Ge(100)-(2×1), with one Cl on each dimer atom, after adsorbing 3.1 O per nm², 1.28 nm² cell | HSE06//r²SCAN+rVV10 (remark: a rebuilt layer, which a real surface needn't reach; r2SCAN+rVV10 missed its lab check on level shifts) | shift of the vacuum level from the unmodified surface (against the potential deep in the slab) 0.10 eV
H-passivated 4H-SiC(0001), one H per surface Si, after H→Cl exchange of 3.1 atoms per nm², 0.98 nm² supercell | rev-vdW-DF2//r²SCAN+rVV10 (remark: on the hexagonally stacked one of this polytype's two terraces; r2SCAN+rVV10 missed its lab check on level shifts) | shift of the vacuum level from the unmodified surface (against the potential deep in the slab) 0.39 eV
clean SrO-terminated tetragonal SrTiO₃(001) surface after substitution of 5.0 O nm⁻² by 2 Br each, 1.21 nm² supercell | RPBE//r²SCAN+rVV10 (remark: a rebuilt layer, which a real surface needn't reach) | shift of the vacuum level from the unmodified surface (against the potential deep in the slab) 2.25 eV
initially bare amorphous Al2O3, after adsorbing 5.4 HCl per nm², 1.11 nm² cell | HSE06//r²SCAN+rVV10 (remark: a rebuilt layer, which a real surface needn't reach; one patch of a glass that a learned potential made) | shift of the vacuum level from the unmodified surface (against the potential deep in the slab) 0.81 eV
GaAs(110) + 13.3 O/nm² (adsorbed on the bare surface), 1.35 nm² supercell | HSE06//r²SCAN+rVV10 (remark: a rebuilt layer, which a real surface needn't reach; r2SCAN+rVV10 missed its lab check on level shifts) | shift of the vacuum level from the unmodified surface (against the potential deep in the slab) 0.43 eV
clean hexagonal La₂O₃(0001) surface after substitution of 7.5 O nm⁻² by 2 F each, 1.20 nm² supercell | HSE06//r²SCAN+rVV10 (remark: a rebuilt layer, which a real surface needn't reach) | shift of the vacuum level from the unmodified surface (against the potential deep in the slab) -0.24 eV
Si(111) surface with every top-layer Si capped by one OH, after 2.6 OH per nm² are exchanged for F, 1.15 nm² supercell | HSE06//r²SCAN+rVV10 (remark: r2SCAN+rVV10 missed its lab check on level shifts) | shift of the vacuum level from the unmodified surface (against the potential deep in the slab) 0.62 eV
initially uncovered monoclinic-phase WO₃ (001) facet following adsorption of 0.9 HCl per square nanometre, 1.08 nm² supercell | r²SCAN+rVV10 | shift of the vacuum level from the unmodified surface (against the potential deep in the slab) 0.19 eV
initially bare GaN(10-10), after adsorbing 6.1 HBr per nm², 0.99 nm² cell | r²SCAN+rVV10 | shift of the vacuum level from the unmodified surface (against the potential deep in the slab) 1.48 eV
initially bare bixbyite Y2O3(111), after replacing 0.5 O per nm² by 2 Br each, 1.94 nm² cell | r²SCAN+rVV10 | shift of the vacuum level from the unmodified surface (against the potential deep in the slab) 0.39 eV
initially bare InP(110), after adsorbing 16.3 O per nm², 1.47 nm² cell | r²SCAN+rVV10 (remark: a rebuilt layer, which a real surface needn't reach; this method missed its lab check on level shifts) | shift of the vacuum level from the unmodified surface (against the potential deep in the slab) 1.20 eV